Simulation summary

crystal, case, theory, remark, "O 1s binding energy shift in the initial-state approximation, relative to the O mean in the pristine film [eV]", "ΔEB(O 1s, initial state) with respect to the same site in the defect-free cell [eV]"
amorphous InGaZnO4, "O atom (bonded to 1 In, 1 Ga and 1 Zn; 2.77 Å from the defect) at an O vacancy holding one H (charge +1; as H on metal; the missing O was bonded to 1 Ga and 2 Zn; nearest metals Ga at 1.7 Å, Zn at 2.2 Å, Zn at 2.3 Å, Ga at 3.2 Å and Ga at 3.4 Å)", r²SCAN, "not checked against measurements; a learned potential made the glass; without the cell's charged background, about 0.2 eV higher per unit of positive charge; with the core hole its sign may differ", -0.04, 0.30